HSE06 gives orthorhombic WCu6Ti5 (Cmmm) an electronic density of states near the Fermi level (within about 0.4 eV) of 0.680 states/eV per atom.